Computed values

1. non-crystalline TiO2 with 4.1 surface OH groups per square nanometer, reaction O-H* + HfCl4 → O-HfCl3* + HCl at a full inhibitor layer of bis(dimethylamino)dimethylsilane (bound by SiMe2(NMe2)2 + H* → SiC4H12N* + C2H7N; 2.0 per nm²), less one molecule per cell,, 1.46 nm² cell, gas at 10 Pa: transition-state theory on r²SCAN+rVV10 (remark: not checked against measurements; from a constrained structure, not a true saddle; one patch of a glass that a learned potential made; with estimated vibrations) log10 of the net rate per site in s⁻¹ at 150 °C, ignoring competing reactions 4.2, log10 of the net rate per site in s⁻¹ at 250 °C, ignoring competing reactions 4.1, log10 of the net rate per site in s⁻¹ at 350 °C, ignoring competing reactions 4.1
2. amorphous ternary oxide containing gallium and zinc in a mole ratio of 2 to 1, Ga atom (bonded to 4 O; 2.37 Å from the defect) at an O vacancy holding one H (charge +1; as H on metal; the missing O was bonded to 2 Ga and 2 Zn; nearest metals Ga at 1.8 Å, Zn at 2.1 Å, Ga at 2.4 Å, Zn at 2.6 Å and Ga at 3.4 Å): LAK on r²SCAN geometries (remark: such values missed their lab check; a learned potential made the glass; the sign means little, as η is near 1) ⁷¹Ga quadrupole coupling C_Q (eQV_zz/h) -23.7 MHz
3. ScCu2Si2 (I4/mmm): RPBE lattice parameter along the a axis 3.8601 Å, unit cell dimension c 10.1801 Å
4. GaN (wurtzite), Mg content 12.5% and Si content 12.5% of cation sites, stress-free, one quasi-random Ga36Mg6Si6N48 cell, single domain: DFT (PBEsol) (remark: not checked against measurements) elastic stiffness constant C11 325 GPa, elastic stiffness constant C12 123 GPa, elastic stiffness constant C13 94 GPa, elastic stiffness constant C33 348 GPa, elastic stiffness constant C44 88 GPa